Computed values

Na2SiO3 in Cmc21
functional: HSE
magnetic moment: 0.00 Bohr magnetons per atom